Simulation summary

According to PET-OMat-S (machine-learned potential), PtCoGeSi (P2_1/m) has a formation energy per atom of -0.49 eV per atom.